Compound, Symmetry, Theory, Result
(112)-oriented TaGa₂Al surface, #119, DFT-r2SCAN, work function φ 4.36 eV
Cu2SiSe3, Cc, r²SCANh, cell volume per atom 20.7 Å^3/atom
Pd₆Sn₂B, #225, DFT-r2SCAN, K0 158 GPa
CdZr4N3, P63/mmc, DFT-r2SCAN, density 7.32 g/cc; E_hull (compound itself excluded from the hull) 10 meV per atom; cohesive energy Ec 6.28 eV per atom; D(EF) 0.44 per eV per atom